First-principles data

## HfZrO4 [Pc], Si on Hf's site next to a vacancy of O, on the O site with 2 Hf + 1 Zr neighbours at a mean 2.11 Å, net spin 1 μB at charge +1 and 0 μB at charge 0, in a metastable form at charge +1
HISS + one-dimensional multiphonon theory with HSE06 coupling results
remark: it has rearranged away from the named sites; one charge is never the lowest (negative U); the host also self-traps holes; such values missed their lab check badly, and real capture can be far faster
direct multiphonon capture cross-section at 300 K (hole capture at charge 0): 1.3e-22 cm²

## alpha-quartz silicon(IV) oxide, substitutional phosphorus impurity at the silicon site paired with a substitutional magnesium impurity at the silicon site (P_Si–Mg_Si), net spin 1 μB at charge 0 and 0 μB at charge -1
DD-r²SCAN + one-dimensional multiphonon theory with HSE06 coupling results
remark: from an extrapolated curve; other routes probably dominate; such values missed their lab check badly, and real capture can be far faster
direct multiphonon capture cross-section at 300 K (hole capture at charge -1): 4.8e-23 cm²

## 4H-SiC [P63mc], vacancy of Si next to interstitial H, on the hexagonal site of Si, net spin 2 μB at charge -1 and 1 μB at charge -2, in a metastable form at charge -2
HSE06 + one-dimensional multiphonon theory results
remark: the spin is unsure; from an extrapolated curve; such values missed their lab check badly, and real capture can be far faster
direct multiphonon capture cross-section at 300 K (electron capture at charge -1): 1.9e-19 cm²
direct multiphonon capture cross-section at 150 K (electron capture at charge -1): 4e-20 cm²
direct multiphonon capture cross-section at 450 K (electron capture at charge -1): 4.7e-19 cm²
direct multiphonon capture coefficient at 300 K (electron capture at charge -1): 3.7e-12 cm³/s
activation energy of the capture cross-section near 300 K (electron capture at charge -1): 0.06 eV

## m-zirconium oxide, substitutional manganese impurity at the zirconium site (Mn_Zr), net spin 4 μB at charge +1 and 3 μB at charge 0
r²SCAN + one-dimensional multiphonon theory with HSE06 coupling results
remark: the spin is unsure; the host also self-traps holes; from an extrapolated curve; such values missed their lab check badly, and real capture can be far faster
direct multiphonon capture cross-section at 300 K (hole capture at charge 0): 5e-17 cm²

## beta-Ga2O3 [C2/m], Cd on Ga's site, on the Ga site with 6 O neighbours at a mean 2.00 Å, net spin 1 μB at charge 0 and 0 μB at charge -1
HSE06 + one-dimensional multiphonon theory results
remark: the host also self-traps holes; from an extrapolated curve; near or past the s-wave limit, so it only shows fast capture; such values missed their lab check badly, and real capture can be far faster
direct multiphonon capture cross-section at 300 K (hole capture at charge -1): 3.9e-13 cm²
direct multiphonon capture cross-section at 150 K (hole capture at charge -1): 7e-13 cm²
direct multiphonon capture cross-section at 450 K (hole capture at charge -1): 2.9e-13 cm²
direct multiphonon capture coefficient at 300 K (hole capture at charge -1): 2.4e-06 cm³/s
activation energy of the capture cross-section near 300 K (hole capture at charge -1): -0.02 eV

## wurtzite GaN [P63mc], Be on Ga's site next to a vacancy of Ga, net spin 2 μB at charge -2 and 1 μB at charge -3
HISS + one-dimensional multiphonon theory with HSE06 coupling results
remark: the pair isn't bound at some charges; from an extrapolated curve; other routes probably dominate; such values missed their lab check badly, and real capture can be far faster
direct multiphonon capture cross-section at 300 K (hole capture at charge -3): 7.3e-24 cm²

## indium gallium zinc oxide [P2/m], zinc monovacancy paired with a substitutional aluminum impurity at the gallium site (V_Zn–Al_Ga), with its cations ordered, net spin 1 μB at charge +1 and 0 μB at charge 0
r²SCAN + one-dimensional multiphonon theory with HSE06 coupling results
remark: one charge is never the lowest (negative U); the spin is unsure; from an extrapolated curve; such values missed their lab check badly, and real capture can be far faster
direct multiphonon capture cross-section at 300 K (hole capture at charge 0): 1.3e-15 cm²

## zinc-blende gallium monoarsenide, arsenic monovacancy paired with a substitutional beryllium impurity at the gallium site (V_As–Be_Ga), net spin 0 μB at charge 0 and 1 μB at charge -1, in a metastable form at charge 0
r²SCAN + one-dimensional multiphonon theory with HSE06 coupling results
remark: one charge is never the lowest (negative U); one vibration describes it poorly; such values missed their lab check badly, and real capture can be far faster
direct multiphonon capture cross-section at 300 K (electron capture at charge 0): 1.9e-16 cm²

## wurtzite ZnO [P63mc], Ir on Zn's site, net spin 0 μB at charge +3 and 1 μB at charge +2
HISS + one-dimensional multiphonon theory with HSE06 coupling results
remark: the carrier changes its orbital on the way; from an extrapolated curve; other routes probably dominate; such values missed their lab check badly, and real capture can be far faster
direct multiphonon capture cross-section at 300 K (electron capture at charge +3): 4.2e-18 cm²

## 2H-aluminium nitride, substitutional titanium impurity at the aluminum site (Ti_Al), net spin 1 μB at charge 0 and 2 μB at charge -1
HSE06 + one-dimensional multiphonon theory results
remark: such values missed their lab check badly, and real capture can be far faster
direct multiphonon capture cross-section at 300 K (electron capture at charge 0): 1.2e-16 cm²
direct multiphonon capture cross-section at 150 K (electron capture at charge 0): 1.7e-16 cm²
direct multiphonon capture cross-section at 450 K (electron capture at charge 0): 8.6e-17 cm²
direct multiphonon capture coefficient at 300 K (electron capture at charge 0): 2.5e-09 cm³/s
activation energy of the capture cross-section near 300 K (electron capture at charge 0): -0.02 eV

## diamond cubic elemental silicon [Fd-3m], substitutional tellurium paired with substitutional bismuth (Te_Si–Bi_Si), net spin 1 μB at charge +2 and 0 μB at charge +1
r²SCAN + one-dimensional multiphonon theory with HSE06 coupling results
remark: one charge is never the lowest (negative U); it has rearranged away from the named sites; the pair isn't bound at some charges; one charge would lose its carrier to a band; such values missed their lab check badly, and real capture can be far faster
direct multiphonon capture cross-section at 300 K (hole capture at charge +1): 3.2e-19 cm²

## rutile tin(IV) oxide [P42/mnm], substitutional nitrogen impurity at the oxygen site (N_O), net spin 2 μB at charge +3 and 1 μB at charge +2
HISS + one-dimensional multiphonon theory with HSE06 coupling results
remark: it has rearranged away from the named sites; one charge is never the lowest (negative U); other routes probably dominate; depends on where the coupling is taken; such values missed their lab check badly, and real capture can be far faster
direct multiphonon capture cross-section at 300 K (electron capture at charge +3): 7.5e-16 cm²

## bixbyite indium sesquioxide, substitutional selenium impurity at the oxygen site (Se_O), net spin 0 μB at charge +4 and 1 μB at charge +3
r²SCAN + one-dimensional multiphonon theory with HSE06 coupling results
remark: it has rearranged away from the named sites; one charge is never the lowest (negative U); from an extrapolated curve; other routes probably dominate; such values missed their lab check badly, and real capture can be far faster
direct multiphonon capture cross-section at 300 K (electron capture at charge +4): 1.8e-18 cm²

## zircon (ZrSiO4), substitutional phosphorus impurity at the silicon site (P_Si), net spin 1 μB at charge 0 and 0 μB at charge -1, in a metastable form at charge 0
HISS + one-dimensional multiphonon theory with HSE06 coupling results
remark: one charge is never the lowest (negative U); it has rearranged away from the named sites; a lower electronic state was found; one vibration describes it poorly; near or past the s-wave limit, so it only shows fast capture; such values missed their lab check badly, and real capture can be far faster
direct multiphonon capture cross-section at 300 K (electron capture at charge 0): 2.1e-14 cm²

## BN [F-43m], interstitial H, net spin 1 μB at charge 0 and 0 μB at charge -1, in a metastable form at charge -1
r²SCAN + one-dimensional multiphonon theory with HSE06 coupling results
remark: such values missed their lab check badly, and real capture can be far faster
direct multiphonon capture cross-section at 300 K (electron capture at charge 0): 2e-14 cm²

## tetragonal strontium titanium oxide [I4/mcm], substitutional copper impurity at the titanium site (Cu_Ti), net spin 2 μB at charge -1 and 1 μB at charge -2
HSE06 + one-dimensional multiphonon theory results
remark: depends on the cell's size; may include a distortion of the host itself; other routes probably dominate; such values missed their lab check badly, and real capture can be far faster
direct multiphonon capture cross-section at 300 K (hole capture at charge -2): 3.7e-15 cm²
direct multiphonon capture cross-section at 150 K (hole capture at charge -2): 5.7e-15 cm²
direct multiphonon capture cross-section at 450 K (hole capture at charge -2): 3e-15 cm²
direct multiphonon capture coefficient at 300 K (hole capture at charge -2): 2.4e-08 cm³/s
activation energy of the capture cross-section near 300 K (hole capture at charge -2): -0.01 eV